Computed values

r2SCAN gives cubic AgRuLa4 (F-43m) a mean Bader basin volume (La) of 28.4 Å³, a mean Bader basin volume (Ru) of 28.9 Å³ and a mean Bader basin volume (Ag) of 31.4 Å³.